First-principles data

When a Ga atom (neighbours O at 1.79, 1.82, 1.89 and 1.90 Å; nearest metal Ga at 2.89 Å; 4.61 Å from the defect) at an O vacancy holding two H (charge +1; as H2; the missing O was bonded to 3 Ga; nearest metals Ga at 1.7 Å, Ga at 2.6 Å, Ga at 2.8 Å, Ga at 2.9 Å and Ga at 3.4 Å) in a-GaZnO (Ga:Zn = 5:1) is calculated with r²SCAN (remark: not checked against measurements; a learned potential made the glass; this method's Ga and In couplings were 30 to 70% too small in two measured radicals; the isotropic part lacks core polarization; this form is never the stable one in HSE06), the isotropic ⁶⁹Ga hyperfine coupling is 23.2 MHz, the principal ⁶⁹Ga hyperfine value (smallest in size) is 22.4 MHz, the principal ⁶⁹Ga hyperfine value (middle in size) is 22.7 MHz and the principal ⁶⁹Ga hyperfine value (largest in size) is 24.5 MHz.
When a Ga atom (neighbours O at 1.83, 1.83 and 1.86 Å; nearest metal Ga at 2.83 Å; 4.89 Å from the defect) with the most spin in its sphere at an O vacancy holding one H (charge 0; as H on metal; the missing O was bonded to 2 Ga and 1 Zn; nearest metals Zn at 1.9 Å, Ga at 1.9 Å, Ga at 2.3 Å, Zn at 3.3 Å and Ga at 3.3 Å) in amorphous Ga-Zn oxide (Ga:Zn = 1:1) is calculated with r²SCAN (remark: not checked against measurements; a learned potential made the glass; this method's Ga and In couplings were 30 to 70% too small in two measured radicals; the isotropic part lacks core polarization; this form is never the stable one in HSE06), the isotropic ⁶⁹Ga hyperfine coupling is 1009 MHz, the principal ⁶⁹Ga hyperfine value (smallest in size) is 944 MHz, the principal ⁶⁹Ga hyperfine value (middle in size) is 947 MHz and the principal ⁶⁹Ga hyperfine value (largest in size) is 1135 MHz.
When a Ga atom (neighbours O at 1.83, 1.85, 1.85 and 1.94 Å; nearest metal Zn at 2.86 Å; 4.21 Å from the defect) at an O vacancy holding two H (charge +1; as H2; the missing O was bonded to 2 In and 1 Ga; nearest metals In at 2.1 Å, Ga at 2.3 Å, In at 3.0 Å, Ga at 3.7 Å and Ga at 3.8 Å) in amorphous InGaZnO₄ is calculated with LAK on r²SCAN geometries (remark: not checked against measurements; a learned potential made the glass; it may ionize in a larger cell; the isotropic part lacks core polarization; this form is never the stable one in HSE06), the isotropic ⁶⁹Ga hyperfine coupling is 119 MHz, the principal ⁶⁹Ga hyperfine value (smallest in size) is 116 MHz, the principal ⁶⁹Ga hyperfine value (middle in size) is 116 MHz and the principal ⁶⁹Ga hyperfine value (largest in size) is 123 MHz.
When a Ga atom (neighbours O at 1.89, 1.93, 1.96, 1.96 and 2.00 Å; nearest metal Ga at 2.89 Å; 5.22 Å from the defect) at an O vacancy holding two H (charge +1; as one H on metal and a hydroxyl; the missing O was bonded to 3 Ga; nearest metals Ga at 2.0 Å, Ga at 2.2 Å, Ga at 2.6 Å, Ga at 2.7 Å and Ga at 2.9 Å) in amorphous Ga₂O₃ is calculated with LAK on r²SCAN geometries (remark: not checked against measurements; a learned potential made the glass; the isotropic part lacks core polarization; this form is never the stable one in HSE06), the isotropic ⁶⁹Ga hyperfine coupling is 78.0 MHz, the principal ⁶⁹Ga hyperfine value (smallest in size) is 74.2 MHz, the principal ⁶⁹Ga hyperfine value (middle in size) is 74.2 MHz and the principal ⁶⁹Ga hyperfine value (largest in size) is 85.6 MHz.
When a Ga atom (neighbours O at 1.86, 1.89, 2.00, 2.03, 2.08 and 2.24 Å; nearest metal Ga at 2.77 Å; 4.28 Å from the defect) at interstitial H (charge 0; as H on metal; nearest metals Ga at 2.0 Å, Ga at 2.7 Å, Ga at 2.8 Å, Ga at 3.0 Å and Ga at 3.1 Å) in a-InGaO (In:Ga = 1:2) is calculated with HSE06 on r²SCAN geometries (remark: a learned potential made the glass; this method's Ga and In couplings were 30 to 70% too small in two measured radicals; the isotropic part lacks core polarization; this form is never the stable one in HSE06), the isotropic ⁶⁹Ga hyperfine coupling is 14.8 MHz, the principal ⁶⁹Ga hyperfine value (smallest in size) is 13.9 MHz, the principal ⁶⁹Ga hyperfine value (middle in size) is 13.9 MHz and the principal ⁶⁹Ga hyperfine value (largest in size) is 16.6 MHz.
When a Ga atom (neighbours O at 1.85, 1.86 and 1.87 Å; nearest metal Zn at 2.56 Å; 2.63 Å from the defect) with the most spin in its sphere at an O vacancy holding one H (charge 0; as H on metal; the missing O was bonded to 1 Ga and 2 Zn; nearest metals Zn at 1.4 Å, Zn at 2.0 Å, Ga at 2.6 Å, Ga at 3.2 Å and Zn at 3.5 Å) in a-GaZnO (Ga:Zn = 1:2) is calculated with LAK on r²SCAN geometries (remark: not checked against measurements; a learned potential made the glass; the isotropic part lacks core polarization; this form is never the stable one in HSE06), the isotropic ⁶⁹Ga hyperfine coupling is 1413 MHz, the principal ⁶⁹Ga hyperfine value (smallest in size) is 1339 MHz, the principal ⁶⁹Ga hyperfine value (middle in size) is 1346 MHz and the principal ⁶⁹Ga hyperfine value (largest in size) is 1554 MHz.
When a Ga atom (neighbours O at 1.88, 1.89, 1.97 and 2.02 Å; H at 1.68 Å; nearest metal Ga at 2.96 Å; 1.68 Å from the defect) at an O vacancy holding two H (charge +1; as two H on metals; the missing O was bonded to 1 In and 3 Ga; nearest metals Ga at 2.1 Å, Ga at 2.3 Å, In at 2.3 Å, Ga at 2.9 Å and In at 3.6 Å) in a-InGaO (In:Ga = 1:5) is calculated with LAK on r²SCAN geometries (remark: a learned potential made the glass; the structure isn't a minimum in HSE06; the isotropic part lacks core polarization; this form is never the stable one in HSE06), the isotropic ⁶⁹Ga hyperfine coupling is 28.1 MHz, the principal ⁶⁹Ga hyperfine value (smallest in size) is 23.6 MHz, the principal ⁶⁹Ga hyperfine value (middle in size) is 25.6 MHz and the principal ⁶⁹Ga hyperfine value (largest in size) is 35.0 MHz.
When a Ga atom (neighbours O at 1.83, 1.90 and 1.90 Å; nearest metal Ga at 2.99 Å; 1.69 Å from the defect) with the most spin in its sphere at an O vacancy (charge +1; the missing O was bonded to 3 Ga; nearest metals Ga at 1.7 Å, Ga at 1.7 Å, Zn at 3.1 Å, Ga at 3.3 Å and Zn at 3.3 Å) in amorphous multicomponent oxide with In, Ga and Zn cations in a mole ratio of 1:3:2 is calculated with LAK on r²SCAN geometries (remark: not checked against measurements; a learned potential made the glass; the isotropic part lacks core polarization; this form is never the stable one in HSE06), the isotropic ⁶⁹Ga hyperfine coupling is 2016 MHz, the principal ⁶⁹Ga hyperfine value (smallest in size) is 1943 MHz, the principal ⁶⁹Ga hyperfine value (middle in size) is 1944 MHz and the principal ⁶⁹Ga hyperfine value (largest in size) is 2161 MHz.
We ran r²SCAN on a Ga atom (neighbours O at 1.80, 1.82, 1.88 and 2.00 Å; nearest metal Ga at 2.68 Å; 2.4 Å from the defect) at an O vacancy (charge +1; the missing O was bonded to 3 Ga; nearest metals Ga at 1.7 Å, Ga at 2.4 Å, Zn at 3.3 Å, Zn at 3.4 Å and Ga at 3.5 Å) in a-GaZnO (Ga:Zn = 2:1) (remark: not checked against measurements; a learned potential made the glass; this method's Ga and In couplings were 30 to 70% too small in two measured radicals; the isotropic part lacks core polarization; this form is never the stable one in HSE06) and found that its isotropic ⁶⁹Ga hyperfine coupling is 60.4 MHz, its principal ⁶⁹Ga hyperfine value (smallest in size) is 48.0 MHz, its principal ⁶⁹Ga hyperfine value (middle in size) is 51.1 MHz and its principal ⁶⁹Ga hyperfine value (largest in size) is 82.0 MHz.
We ran HSE06 on r²SCAN geometries on a Ga atom (neighbours O at 1.85, 1.88, 1.92 and 2.02 Å; H at 1.85 Å; nearest metal Zn at 2.86 Å; 1.85 Å from the defect) at an O vacancy holding one H (charge 0; as H on metal; the missing O was bonded to 1 In, 1 Ga and 2 Zn; nearest metals Zn at 1.7 Å, Zn at 1.9 Å, Ga at 2.2 Å, In at 2.3 Å and Zn at 2.8 Å) in amorphous multicomponent oxide with In, Ga and Zn cations in a mole ratio of 1:3:6 (remark: not checked against measurements; a learned potential made the glass; it may ionize in a larger cell; this method's Ga and In couplings were 30 to 70% too small in two measured radicals; the isotropic part lacks core polarization; this form is never the stable one in HSE06) and found that its isotropic ⁶⁹Ga hyperfine coupling is 222 MHz, its principal ⁶⁹Ga hyperfine value (smallest in size) is 208 MHz, its principal ⁶⁹Ga hyperfine value (middle in size) is 209 MHz and its principal ⁶⁹Ga hyperfine value (largest in size) is 250 MHz.
We ran r²SCAN on a Ga atom (neighbours O at 1.85, 1.88, 1.89 and 1.96 Å; nearest metal Ga at 2.93 Å; 5.03 Å from the defect) at an O vacancy holding two H (charge +1; as H2; the missing O was bonded to 3 Ga; nearest metals Ga at 1.9 Å, Ga at 2.4 Å, Ga at 2.8 Å, Ga at 3.0 Å and Ga at 3.2 Å) in amorphous multicomponent oxide with In, Ga and Zn cations in a mole ratio of 1:4:1 (remark: not checked against measurements; a learned potential made the glass; this method's Ga and In couplings were 30 to 70% too small in two measured radicals; the isotropic part lacks core polarization; this form is never the stable one in HSE06) and found that its isotropic ⁶⁹Ga hyperfine coupling is 58.7 MHz, its principal ⁶⁹Ga hyperfine value (smallest in size) is 57.3 MHz, its principal ⁶⁹Ga hyperfine value (middle in size) is 57.5 MHz and its principal ⁶⁹Ga hyperfine value (largest in size) is 61.3 MHz.
When a Ga atom (neighbours O at 1.81, 1.83 and 1.89 Å; nearest metal Zn at 2.72 Å; 2.3 Å from the defect) with the most spin in its sphere at an O vacancy (charge +1; the missing O was bonded to 1 In, 1 Ga and 2 Zn; nearest metals Zn at 2.2 Å, Ga at 2.3 Å, In at 2.5 Å, Zn at 2.7 Å and Zn at 2.9 Å) in amorphous multicomponent oxide with In, Ga and Zn cations in a mole ratio of 1:1:2 is calculated with LAK on r²SCAN geometries (remark: not checked against measurements; a learned potential made the glass; the isotropic part lacks core polarization; this form is never the stable one in HSE06), the isotropic ⁶⁹Ga hyperfine coupling is 1655 MHz, the principal ⁶⁹Ga hyperfine value (smallest in size) is 1586 MHz, the principal ⁶⁹Ga hyperfine value (middle in size) is 1587 MHz and the principal ⁶⁹Ga hyperfine value (largest in size) is 1793 MHz.